r²SCAN predicts that a Ga atom (bonded to 4 O at 1.81 to 1.90 Å) (the higher in coupling of 2 such) in a-InGaZnO₄ at a low density of 4.75 g/cm³ (no defects, quench #6) (remark: such values missed their lab check; a learned potential made the glass) has a C_Q(⁷¹Ga) of 18.4 MHz and an asymmetry parameter of the nuclear quadrupole interaction of 0.28.